{"compound": "hexagonal U3O8", "space_group": "P-62m", "system": "started as P-62m", "method": "OFR2", "magnetic moment [μB per atom]": 0.18}
{"compound": "Sc2CrIr9", "space_group": "P4/mmm", "method": "PBEsol+DMFT", "largest lasting moment of a d shell in the paramagnet [μB]": 0.589, "largest instantaneous moment of a d shell [μB]": 2.157, "mass enhancement of the quasiparticles": 1.104}
{"compound": "tetragonal Cs2CuAuCl6", "space_group": "I4/mmm", "method": "r²SCAN", "hole mass (harmonic mean over directions) [m_e]": 0.336, "shear modulus (Hill average) [GPa]": 9.41, "Young's modulus (Hill average) [GPa]": 23.93, "elastic constant C11 [GPa]": 33.44, "elastic constant C12 [GPa]": 11.48}
{"compound": "rhombohedral RuZrNbN2", "space_group": "R3m", "method": "r²SCAN", "density of states within about 0.2 eV of the Fermi level [states/eV per atom]": 0.542}
{"compound": "orthorhombic MnFe3", "space_group": "Pmma", "method": "GGA-PBEsol", "longest distance from Mn to its first shell of neighbours [Å]": 2.815}
{"compound": "monoclinic Mo5Re", "space_group": "C2/m", "method": "MACE-MPA-0 (machine-learned potential)", "remark": "without LO-TO splitting", "highest zone-center phonon [cm⁻¹]": 228}
{"compound": "trigonal Ga3Al3P4As2", "space_group": "P3m1", "method": "PBEsol+SOC", "formation energy [eV per atom]": -0.44}
{"compound": "cubic ZrCo5", "space_group": "F-43m", "system": "-3.6% uniaxial strain along [111], other dimensions held", "method": "SevenNet-l3i5 (machine-learned potential)", "energy relative to the unstrained cell [meV/atom]": 15.94, "uniaxial stress, positive in tension [GPa]": -11.87}
{"compound": "TaNbC2", "space_group": "P2/m", "system": "P4/mmm order", "method": "PET-MAD-S 1.6 (machine-learned potential)", "volume [Å³ per atom]": 11.2}
{"compound": "orthorhombic Zr3Bi2As", "space_group": "Cmcm", "method": "PET-OMAD-S (machine-learned potential)", "shear modulus (Hill average) [GPa]": 56.80, "Young's modulus (Hill average) [GPa]": 143.4, "Poisson's ratio (Hill average)": 0.263, "longitudinal speed of sound in a polycrystal [km/s]": 4.330, "transverse speed of sound in a polycrystal [km/s]": 2.457, "elastic Debye temperature [K]": 287.9}
{"compound": "tetragonal CeCu2Pb2", "space_group": "I4/mmm", "method": "PET-OMat-S (machine-learned potential)", "remark": "without LO-TO splitting", "highest zone-center phonon [cm⁻¹]": 160}
{"compound": "Ge3Sn4", "space_group": "P-3m1", "method": "GGA-PBEsol", "formation energy [eV per atom]": 0.11}
{"compound": "orthorhombic Y3NbO7", "space_group": "Pnma", "method": "MACE-MPA-0 (machine-learned potential)", "formation energy [eV per atom]": -3.44}
{"compound": "monoclinic C2H6Se6", "space_group": "P21/c", "system": "-0.5% uniaxial strain along [010]", "method": "HSE06+D3", "volume [Å³ per atom]": 20.6}
{"compound": "tetragonal Be12Ta", "space_group": "I4/mmm", "method": "PET-OMat-S (machine-learned potential)", "volume [Å³ per atom]": 8.6}
{"compound": "orthorhombic Zn3SSeTe", "space_group": "Imm2", "system": "+1.5% uniaxial strain along [010]", "method": "vdW-DF", "hole mass (harmonic mean over directions) [m_e]": 0.280}
{"compound": "IrIn4", "space_group": "Im-3m", "method": "r²SCAN", "volume [Å³ per atom]": 24.3}
{"compound": "tetragonal HgSnBi2", "space_group": "I-42d", "method": "r²SCAN", "density of states within about 0.2 eV of the Fermi level [states/eV per atom]": 0.145}
{"compound": "KAgHgS2", "space_group": "C2/m", "method": "SevenNet-l3i5 (machine-learned potential)", "remark": "without LO-TO splitting", "highest zone-center phonon [cm⁻¹]": 273}
{"compound": "hexagonal CaRh3Ge2", "space_group": "P6/mmm", "system": "-3% uniaxial strain along [0001], other dimensions held", "method": "HSE", "remark": "doubtful: differences from other cells or methods may come from unequal k-meshes, smearings or other settings", "density of states within about 0.2 eV of the Fermi level [states/eV per atom]": 0.261}
{"compound": "monoclinic ordered Ta1.5Nb0.5O5", "space_group": "Cm", "system": "+1.6% biaxial strain in the (001) plane, other dimensions held", "method": "HSE", "calculated band gap [eV]": 3.22}
{"compound": "rhombohedral CaNi4Ga3", "space_group": "R-3m", "method": "r²SCAN", "density of states within about 0.2 eV of the Fermi level [states/eV per atom]": 0.527}
{"compound": "tetragonal LaIrFeB2", "space_group": "I-4m2", "system": "on the lattice of ScIrFeB2", "method": "r²SCAN", "mean distance to the nearest neighbour [Å]": 2.199, "mean distance from the La site to its 16 nearest neighbours [Å]": 2.845}
{"compound": "orthorhombic Au2Cu3NiBi2", "space_group": "Amm2", "method": "LDA", "density of states within about 0.2 eV of the Fermi level [states/eV per atom]": 0.419}